Relaxed structures from a DFT study of interstitial Na at the Cd core of the Frank partial of interstitial type in CdTe (F-43m)

They can include metastable forms and reference structures, such as a clean host or a free molecule. Learned potentials proposed many of the starting structures, and made any amorphous part.

The defect in the dipole's cell (Cd312NaTe312, charge +1), relaxed in r2SCAN:
625
Lattice="24.1519 -24.6526 0.0031 23.9229 24.6526 -0.1369 0 0 18.5481" pbc="T T T"
Cd 41.7 2.273 -0.091
Te 25.326 3.308 -0.056
Te 33.596 3.311 -0.078
Cd 28.043 4.226 -0.065
Te 19.896 7.143 -0.063
Cd 22.623 8.009 -0.077
Te 22.7 10.862 -0.094
Te 14.654 11.635 -0.051
Cd 17.43 12.189 -0.076
Cd 33.3 12.356 -0.113
Te 20.033 -15.716 -0.007
Te 27.937 -15.629 -0.027
Cd 30.628 -14.783 -0.024
Te 14.706 -12.487 0.011
Te 30.642 -11.965 -0.028
Te 22.655 -11.833 -0.022
Cd 33.411 -11.378 -0.029
Cd 17.278 -11.235 -0.012
Cd 25.323 -10.86 -0.03
Te 9.51 -9.461 0.01
Te 33.369 -8.523 -0.032
Te 17.37 -8.392 -0.007
Cd 12.054 -8.135 0.035
Te 25.351 -8.02 -0.033
Cd 36.148 -8.009 -0.034
Cd 19.949 -7.157 -0.023
Cd 28.053 -7.13 -0.037
Cd 6.766 -5.107 0.014
Te 36.091 -5.123 -0.018
Te 19.971 -4.297 -0.022
Te 28.108 -4.276 -0.038
Cd 30.849 -3.48 -0.04
Cd 22.645 -3.308 -0.029
Te 6.708 -2.288 -0.002
Te 30.84 -0.58 -0.026
Te 22.624 -0.449 -0.036
Cd 17.062 0.322 -0.029
Cd 25.342 0.455 -0.028
Te 17.034 3.333 0.018
Cd 19.761 4.26 -0.037
Te 11.875 8.547 0.021
Cd 14.714 8.764 -0.031
Te 12.223 -5.311 0.056
Cd 11.832 5.789 0.291
Cd 37.832 2.011 0.967
Te 8.063 1.554 2.004
Te 43.127 -2.357 2.137
Cd 40.509 -1.424 2.124
Cd 13.667 -1.017 2.099
Cd 39.937 5.777 2.144
Te 40.245 -5.809 2.201
Cd 43.004 -5.17 2.184
Te 16.01 -4.668 2.239
Cd 8.049 -1.243 2.229
Te 35.07 -0.826 2.186
Te 40.317 1.371 2.183
Cd 5.358 2.383 2.178
Cd 45.525 2.402 2.16
Te 29.46 3.291 2.25
Te 12.877 4.105 2.23
Cd 32.149 4.273 2.222
Te 37.375 4.49 2.173
Te 24.007 7.078 2.24
Te 32.148 7.17 2.206
Cd 26.721 8.005 2.215
Cd 34.574 8.726 2.193
Te 26.758 10.854 2.21
Te 18.663 11.08 2.244
Te 34.702 11.563 2.2
Cd 21.396 11.857 2.23
Cd 29.43 11.861 2.192
Te 21.424 14.696 2.21
Te 29.474 14.719 2.188
Cd 24.118 15.589 2.2
Cd 16.102 16.021 2.225
Cd 32.045 15.966 2.199
Te 24.11 18.423 2.181
Cd 26.767 19.396 2.181
Cd 24.127 23.212 2.162
Te 24.217 -23.269 2.282
Te 21.369 -19.443 2.292
Cd 24.002 -18.428 2.291
Te 16.025 -16.063 2.308
Te 31.938 -15.764 2.282
Te 23.983 -15.603 2.298
Cd 18.626 -14.898 2.304
Cd 26.64 -14.637 2.287
Te 34.705 -12.37 2.312
Te 18.67 -12.066 2.303
Te 26.657 -11.807 2.29
Cd 13.308 -11.728 2.336
Cd 21.284 -10.927 2.293
Cd 29.358 -10.933 2.286
Te 37.447 -9.071 2.282
Te 21.324 -8.08 2.291
Te 29.394 -8.094 2.281
Cd 15.954 -7.524 2.281
Cd 32.147 -7.359 2.277
Cd 23.994 -7.086 2.287
Te 8.222 -5.857 2.312
Te 32.197 -4.479 2.276
Te 24.04 -4.234 2.28
Cd 34.982 -3.81 2.287
Cd 18.567 -3.391 2.298
Cd 26.745 -3.325 2.283
Te 2.839 -2.419 2.319
Te 18.514 -0.505 2.295
Te 26.771 -0.468 2.28
Cd 29.491 0.43 2.308
Cd 21.216 0.476 2.279
Te 21.182 3.338 2.28
Cd 23.919 4.227 2.266
Cd 15.663 4.592 2.261
Te 5.043 5.196 2.272
Cd 7.692 6.081 2.276
Te 15.866 7.508 2.275
Cd 18.621 8.219 2.259
Cd 13.36 12.714 2.272
Te 13.435 -8.893 2.364
Cd 10.794 -4.588 2.369
Cd 10.553 9.457 2.373
Te 10.868 -1.75 2.453
Cd 37.061 0.04 4.179
Te 39.026 -2.053 4.418
Te 44.25 1.389 4.45
Cd 11.788 5.46 4.439
Cd 38.919 -4.855 4.525
Cd 44.385 -1.419 4.474
Te 3.997 1.432 4.487
Cd 41.608 2.312 4.543
Cd 8.96 2.358 4.532
Te 33.567 3.325 4.548
Te 41.361 5.097 4.479
Te 28.084 7.079 4.55
Te 36.001 7.902 4.475
Cd 30.758 8.092 4.533
Cd 38.522 9.29 4.492
Te 22.706 10.861 4.549
Te 30.795 10.964 4.523
Cd 25.404 11.783 4.534
Cd 33.314 12.336 4.528
Te 25.442 14.628 4.518
Te 17.382 14.994 4.548
Cd 28.11 15.614 4.51
Cd 20.13 15.691 4.529
Te 20.132 18.513 4.507
Te 28.111 18.458 4.492
Cd 22.816 19.405 4.5
Te 22.855 22.236 4.477
Cd 25.504 -22.248 4.563
Te 25.282 -19.424 4.607
Cd 20.07 -18.522 4.622
Cd 27.924 -18.455 4.594
Te 20.019 -15.71 4.623
Te 27.937 -15.634 4.597
Cd 30.622 -14.778 4.581
Cd 22.65 -14.655 4.612
Te 14.715 -12.525 4.637
Te 30.644 -11.958 4.6
Te 22.651 -11.823 4.613
Cd 33.404 -11.329 4.624
Cd 17.269 -11.225 4.611
Cd 25.321 -10.853 4.607
Te 33.37 -8.483 4.602
Te 17.352 -8.378 4.596
Te 25.36 -8.011 4.604
Cd 36.149 -7.965 4.593
Cd 19.945 -7.175 4.608
Cd 28.064 -7.114 4.601
Cd 6.79 -5.072 4.604
Te 36.093 -5.078 4.607
Te 19.983 -4.313 4.595
Te 28.13 -4.26 4.597
Cd 14.692 -3.921 4.63
Cd 30.872 -3.446 4.595
Cd 22.655 -3.308 4.594
Te 6.823 -2.243 4.572
Cd 4.135 -1.386 4.613
Te 30.949 -0.551 4.589
Te 22.644 -0.451 4.586
Cd 17.107 0.414 4.618
Cd 33.666 0.399 4.617
Cd 25.363 0.453 4.596
Te 25.334 3.307 4.581
Te 16.987 3.371 4.58
Cd 28.052 4.225 4.57
Cd 19.741 4.261 4.589
Cd 35.875 5.049 4.559
Te 8.979 5.163 4.598
Te 19.901 7.144 4.58
Cd 22.635 8.007 4.566
Te 11.859 8.305 4.625
Cd 14.666 8.729 4.579
Te 14.619 11.596 4.592
Cd 17.398 12.157 4.561
Te 9.513 -9.478 4.657
Cd 12.034 -8.104 4.682
Te 14.584 -1.063 4.686
Te 12.138 -5.27 4.752
Te 11.706 1.766 4.931
Cd 11.542 -1.092 5.079
Cd 37.715 2.005 5.858
Cd 40.485 -1.382 6.732
Te 40.238 -5.808 6.845
Cd 42.993 -5.156 6.827
Te 43.1 -2.347 6.79
Te 7.669 1.397 6.801
Cd 45.521 2.375 6.761
Cd 39.974 5.802 6.822
Te 32.159 7.155 6.85
Cd 34.623 8.658 6.821
Te 34.721 11.505 6.824
Te 29.467 14.715 6.834
Cd 24.117 15.592 6.834
Cd 32.026 15.983 6.823
Te 24.119 18.428 6.817
Cd 26.779 19.404 6.806
Cd 24.133 23.234 6.786
Te 24.246 -23.246 6.891
Te 21.358 -19.462 6.947
Te 29.203 -19.407 6.922
Cd 23.987 -18.441 6.923
Te 31.922 -15.72 6.912
Te 23.979 -15.615 6.922
Cd 18.625 -14.872 6.935
Cd 26.641 -14.658 6.919
Te 34.708 -12.409 6.918
Te 18.66 -12.043 6.935
Te 26.646 -11.826 6.922
Cd 29.346 -10.962 6.92
Cd 21.281 -10.921 6.931
Te 37.434 -9.058 6.91
Te 21.321 -8.074 6.928
Te 29.372 -8.123 6.918
Cd 15.983 -7.594 6.943
Cd 32.118 -7.385 6.923
Cd 23.992 -7.08 6.92
Te 16.095 -4.743 6.928
Te 32.145 -4.518 6.919
Te 24.035 -4.229 6.916
Cd 18.611 -3.379 6.911
Cd 26.743 -3.323 6.912
Te 2.85 -2.407 6.913
Te 18.554 -0.5 6.912
Te 26.785 -0.468 6.907
Cd 29.524 0.41 6.906
Cd 21.242 0.48 6.899
Te 40.351 1.41 6.859
Cd 5.062 2.436 6.884
Te 21.175 3.342 6.905
Te 29.454 3.276 6.885
Cd 23.913 4.227 6.894
Cd 32.14 4.26 6.874
Te 37.39 4.575 6.895
Cd 7.714 6.141 6.906
Te 24.013 7.077 6.887
Te 15.842 7.494 6.911
Cd 26.727 8.002 6.887
Cd 18.614 8.219 6.896
Cd 10.556 9.399 6.913
Te 26.757 10.851 6.858
Te 18.655 11.078 6.885
Cd 21.391 11.857 6.865
Cd 29.428 11.857 6.852
Cd 13.352 12.729 6.909
Te 21.422 14.698 6.851
Cd 16.091 16.023 6.864
Te 16.027 -16.04 6.955
Cd 13.316 -11.766 6.958
Te 13.451 -8.931 6.97
Te 8.162 -5.843 6.952
Cd 34.93 -3.877 6.953
Cd 8.07 -1.414 6.957
Te 34.89 -0.933 6.951
Cd 15.92 4.544 6.97
Cd 10.691 -4.512 7.082
Te 12.989 4.717 7.095
Te 10.748 -1.742 7.599
Te 12.016 2.137 7.638
Cd 37.06 0.062 8.587
Te 14.541 -0.895 8.819
Cd 9.217 2.52 8.803
Te 38.988 -2.033 9.031
Cd 44.374 -1.415 9.122
Te 44.279 1.396 9.095
Cd 33.308 12.34 9.116
Cd 28.097 15.611 9.149
Te 28.082 18.45 9.136
Cd 22.822 19.419 9.131
Te 22.855 22.25 9.105
Cd 25.431 -22.238 9.246
Te 25.277 -19.414 9.242
Cd 27.918 -18.446 9.241
Te 20.028 -15.713 9.239
Te 27.936 -15.629 9.243
Cd 30.628 -14.781 9.247
Cd 22.66 -14.665 9.241
Te 30.643 -11.964 9.24
Te 22.652 -11.833 9.242
Cd 33.412 -11.373 9.239
Cd 25.32 -10.862 9.239
Te 33.368 -8.519 9.229
Te 25.349 -8.022 9.237
Cd 36.141 -7.97 9.235
Cd 19.946 -7.161 9.247
Cd 28.052 -7.133 9.237
Cd 38.897 -4.834 9.15
Te 19.97 -4.301 9.246
Te 28.103 -4.282 9.232
Cd 14.669 -3.739 9.153
Cd 30.84 -3.467 9.238
Cd 22.644 -3.31 9.233
Te 22.628 -0.451 9.224
Cd 17.062 0.32 9.239
Cd 25.349 0.449 9.213
Te 3.913 1.419 9.229
Cd 41.636 2.297 9.208
Te 33.544 3.238 9.175
Te 25.326 3.304 9.212
Cd 28.044 4.216 9.2
Cd 19.761 4.259 9.235
Cd 35.784 5.036 9.218
Te 41.328 5.092 9.181
Te 9.062 5.259 9.216
Te 19.896 7.142 9.213
Te 28.127 7.072 9.204
Te 36.006 7.894 9.155
Cd 22.623 8.008 9.199
Cd 30.827 8.059 9.206
Cd 14.715 8.769 9.241
Cd 38.526 9.298 9.151
Te 22.699 10.86 9.185
Te 30.807 10.937 9.17
Te 14.654 11.64 9.221
Cd 25.395 11.784 9.173
Cd 17.428 12.2 9.206
Te 25.432 14.626 9.156
Te 17.39 15.035 9.193
Cd 20.14 15.718 9.168
Te 20.132 18.541 9.152
Cd 20.035 -18.525 9.269
Te 14.705 -12.516 9.289
Cd 17.271 -11.246 9.269
Te 9.514 -9.475 9.263
Te 17.368 -8.401 9.265
Cd 12.056 -8.143 9.284
Te 12.226 -5.318 9.316
Cd 6.763 -5.103 9.287
Te 36.077 -5.091 9.271
Te 6.705 -2.285 9.274
Cd 4.042 -1.4 9.262
Te 30.865 -0.578 9.256
Cd 33.605 0.235 9.313
Te 17.034 3.332 9.291
Te 11.876 8.55 9.294
Cd 11.833 5.792 9.565
Cd 37.663 2.138 10.162
Cd 40.407 -1.306 11.341
Te 8.065 1.554 11.276
Te 43.025 -2.311 11.423
Cd 13.675 -1.015 11.367
Cd 5.361 2.384 11.447
Cd 45.497 2.389 11.424
Te 34.703 11.603 11.447
Cd 24.116 23.216 11.435
Te 37.441 -9.063 11.545
Cd 15.954 -7.513 11.547
Cd 32.134 -7.39 11.544
Te 40.209 -5.757 11.497
Cd 42.971 -5.126 11.461
Te 16.009 -4.658 11.508
Te 32.163 -4.52 11.545
Te 24.017 -4.247 11.549
Cd 26.721 -3.348 11.545
Cd 8.056 -1.242 11.5
Te 26.721 -0.492 11.543
Cd 29.438 0.382 11.547
Cd 21.218 0.475 11.541
Te 40.2 1.467 11.459
Te 29.422 3.251 11.529
Te 12.877 4.108 11.504
Cd 23.92 4.223 11.535
Cd 32.121 4.155 11.475
Cd 15.664 4.593 11.534
Te 5.047 5.197 11.541
Cd 39.833 5.746 11.498
Cd 7.695 6.083 11.548
Te 24.004 7.074 11.518
Te 32.274 7.101 11.532
Te 15.864 7.51 11.548
Cd 26.714 8.005 11.505
Cd 18.617 8.221 11.532
Cd 34.742 8.773 11.526
Te 26.761 10.854 11.489
Te 18.662 11.082 11.52
Cd 21.394 11.862 11.504
Cd 29.432 11.867 11.481
Cd 13.36 12.723 11.54
Te 21.423 14.701 11.484
Te 29.478 14.723 11.463
Cd 24.116 15.596 11.474
Cd 32.052 15.965 11.453
Cd 16.088 16.067 11.508
Te 24.109 18.429 11.454
Cd 26.766 19.401 11.454
Te 24.199 -23.266 11.553
Te 21.376 -19.449 11.575
Cd 24.006 -18.431 11.565
Te 16.047 -16.075 11.587
Te 31.938 -15.762 11.554
Te 23.975 -15.606 11.565
Cd 18.639 -14.908 11.559
Cd 26.634 -14.647 11.558
Te 34.705 -12.367 11.582
Te 18.678 -12.071 11.575
Te 26.648 -11.818 11.559
Cd 13.307 -11.705 11.595
Cd 29.35 -10.953 11.557
Cd 21.286 -10.931 11.56
Te 13.433 -8.869 11.626
Te 21.317 -8.084 11.562
Te 29.38 -8.117 11.554
Cd 23.985 -7.097 11.555
Te 8.229 -5.857 11.575
Cd 10.802 -4.588 11.631
Cd 34.931 -3.766 11.576
Cd 18.568 -3.387 11.565
Te 2.829 -2.414 11.593
Te 35.066 -0.859 11.617
Te 18.515 -0.502 11.563
Te 21.183 3.337 11.551
Te 37.21 4.522 11.644
Cd 10.553 9.46 11.645
Te 10.875 -1.749 11.718
Te 38.989 -1.958 13.728
Cd 44.356 -1.411 13.727
Cd 33.408 0.045 13.745
Te 44.237 1.399 13.735
Cd 41.601 2.349 13.711
Cd 11.788 5.462 13.714
Na 34.671 5.698 13.668
Te 22.83 22.243 13.746
Cd 25.507 -22.248 13.823
Cd 38.864 -4.788 13.814
Te 6.831 -2.247 13.842
Te 4.001 1.432 13.755
Cd 8.96 2.36 13.805
Cd 36.426 2.744 13.845
Te 33.418 2.964 13.829
Cd 28.041 4.226 13.846
Te 41.359 5.124 13.775
Te 28.109 7.078 13.821
Cd 22.624 8.007 13.837
Cd 30.8 8.061 13.798
Te 36.256 8.115 13.778
Cd 38.696 9.506 13.779
Te 22.706 10.86 13.819
Te 30.811 10.942 13.791
Cd 25.4 11.789 13.805
Cd 17.394 12.168 13.833
Cd 33.311 12.356 13.779
Te 25.447 14.633 13.787
Te 17.379 15.007 13.813
Cd 28.113 15.624 13.781
Cd 20.127 15.704 13.797
Te 20.124 18.528 13.765
Te 28.118 18.466 13.761
Cd 22.812 19.411 13.77
Te 25.293 -19.424 13.876
Cd 20.074 -18.505 13.892
Cd 27.934 -18.456 13.866
Te 20.02 -15.7 13.896
Te 27.933 -15.636 13.87
Cd 30.62 -14.785 13.855
Cd 22.653 -14.66 13.885
Te 14.757 -12.362 13.917
Te 30.64 -11.966 13.874
Te 22.641 -11.832 13.887
Cd 33.402 -11.341 13.898
Cd 17.336 -11.156 13.887
Cd 25.312 -10.878 13.88
Te 9.511 -9.457 13.92
Te 33.366 -8.498 13.874
Te 17.365 -8.326 13.871
Cd 12.035 -8.09 13.95
Te 25.327 -8.041 13.878
Cd 36.147 -7.978 13.862
Cd 19.963 -7.152 13.883
Cd 28.03 -7.176 13.874
Cd 6.803 -5.077 13.874
Te 36.064 -5.094 13.87
Te 19.981 -4.297 13.87
Te 28.048 -4.33 13.872
Cd 14.695 -3.912 13.902
Cd 30.787 -3.582 13.859
Cd 22.654 -3.306 13.869
Cd 4.145 -1.387 13.879
Te 30.714 -0.702 13.889
Te 22.627 -0.45 13.859
Cd 37.041 0.075 13.944
Cd 17.112 0.415 13.89
Cd 25.341 0.452 13.864
Te 25.327 3.305 13.856
Te 16.988 3.372 13.853
Cd 19.743 4.258 13.862
Te 8.978 5.164 13.872
Te 19.895 7.141 13.851
Te 11.858 8.307 13.898
Cd 14.665 8.731 13.852
Te 14.618 11.599 13.862
Te 12.139 -5.256 14.023
Te 14.586 -1.055 13.956
Te 11.705 1.765 14.201
Cd 11.541 -1.093 14.347
Cd 40.491 -1.392 16.037
Cd 45.545 2.384 16.022
Te 37.2 4.724 15.953
Cd 34.716 8.773 16.007
Cd 24.142 23.233 16.039
Te 40.234 -5.786 16.096
Cd 42.998 -5.16 16.096
Te 43.104 -2.348 16.067
Te 7.669 1.395 16.073
Te 40.432 1.41 16.092
Cd 39.873 5.783 16.068
Te 32.264 7.114 16.073
Cd 26.714 8.008 16.136
Te 26.759 10.856 16.122
Te 18.655 11.075 16.15
Te 34.698 11.606 16.11
Cd 21.39 11.856 16.134
Cd 29.431 11.866 16.102
Te 21.425 14.697 16.111
Te 29.471 14.721 16.101
Cd 24.12 15.592 16.103
Cd 16.09 16.038 16.128
Cd 32.036 15.98 16.102
Te 24.125 18.427 16.079
Cd 26.785 19.405 16.076
Te 24.264 -23.246 16.158
Te 21.378 -19.456 16.204
Te 29.204 -19.408 16.198
Cd 24.006 -18.438 16.194
Te 31.921 -15.721 16.188
Te 23.978 -15.614 16.2
Cd 18.65 -14.878 16.23
Cd 26.641 -14.664 16.196
Te 34.709 -12.41 16.196
Te 18.675 -12.044 16.215
Te 26.641 -11.834 16.199
Cd 13.304 -11.717 16.243
Cd 29.342 -10.978 16.197
Cd 21.29 -10.922 16.213
Te 37.438 -9.066 16.18
Te 21.317 -8.075 16.206
Te 29.362 -8.141 16.195
Cd 15.983 -7.575 16.223
Cd 32.112 -7.423 16.201
Cd 23.987 -7.088 16.2
Te 8.168 -5.844 16.228
Te 16.093 -4.726 16.206
Te 32.122 -4.558 16.191
Te 24.016 -4.238 16.196
Cd 34.905 -3.933 16.223
Cd 18.612 -3.371 16.191
Cd 26.723 -3.34 16.197
Te 2.858 -2.407 16.178
Cd 8.074 -1.416 16.229
Te 34.875 -0.999 16.21
Te 18.553 -0.494 16.19
Te 26.722 -0.484 16.195
Cd 29.437 0.405 16.212
Cd 21.241 0.481 16.181
Cd 5.063 2.436 16.154
Te 21.175 3.343 16.181
Te 29.439 3.267 16.164
Cd 23.911 4.227 16.172
Cd 32.143 4.181 16.163
Cd 15.919 4.543 16.244
Cd 7.715 6.14 16.182
Te 24.006 7.077 16.154
Te 15.839 7.493 16.184
Cd 18.61 8.217 16.168
Cd 10.555 9.398 16.189
Cd 13.354 12.721 16.183
Te 16.061 -16.044 16.251
Te 13.443 -8.885 16.254
Cd 10.696 -4.511 16.36
Te 12.988 4.715 16.369
Cd 37.728 2.01 16.535
Te 10.753 -1.739 16.87
Te 12.014 2.134 16.909
Te 14.54 -0.892 18.101
Cd 9.214 2.518 18.076
Cd 36.87 -0.255 18.186
Cd 38.906 -4.882 18.428
Cd 14.668 -3.735 18.438
Te 39.033 -2.068 18.355
Cd 44.421 -1.418 18.374
Cd 33.5 0.38 18.437
Te 44.338 1.39 18.368
Te 41.346 5.062 18.37
Cd 35.876 5.165 18.428
Te 28.118 7.079 18.442
Te 35.979 8.005 18.411
Cd 30.816 8.067 18.393
Cd 38.523 9.334 18.407
Te 30.804 10.944 18.418
Cd 25.396 11.784 18.44
Te 25.433 14.626 18.426
Te 17.396 15.024 18.446
Cd 28.099 15.61 18.42
Cd 20.148 15.701 18.434
Te 28.083 18.449 18.408
Te 20.148 18.523 18.407
Cd 22.836 19.409 18.399
Te 22.892 22.239 18.368
Cd 25.44 -22.239 18.518
Te 25.279 -19.415 18.519
Cd 20.046 -18.527 18.516
Cd 27.919 -18.447 18.519
Cd 22.665 -14.665 18.524
Cd 4.045 -1.403 18.532
Te 3.92 1.416 18.501
Te 9.06 5.256 18.493
